{"compound": "Hf₀.₅Zr₀.₅O₂ with the monoclinic P21/c structure and dual cation substitution by Y (3.12%) and Ta (3.12%)", "system": "stress-free, one quasi-random Hf15Zr15YTaO64 cell", "method": "r²SCAN+rVV10", "remark": "not checked against measurements", "average high-frequency dielectric constant ε∞": 4.75}
{"compound": "Pca21-phase HfO₂ in which Zr fills adjacent cation planes normal to b in turn, on 25% of the cation sites", "system": "stress-free, Hf24Zr8O64 cell", "method": "r²SCAN", "remark": "not checked against measurements", "average high-frequency dielectric constant ε∞": 4.79}
{"compound": "polar Pca2₁ ZrO₂ containing Ni on 3.12% of cation sites together with compensating O-site vacancies on 1.56% of O sites", "system": "stress-free, one quasi-random Zr31NiO63 cell", "method": "r²SCAN", "remark": "not checked against measurements", "average high-frequency dielectric constant ε∞": 5.00}
{"compound": "tetragonal (P42/nmc) HfO₂ doped with 25 at.% Ce (cation basis)", "system": "stress-free, one quasi-random Hf24Ce8O64 cell", "method": "DFT-LDA", "remark": "not checked against measurements; the cell is held, and may deform if free", "average high-frequency dielectric constant ε∞": 5.94}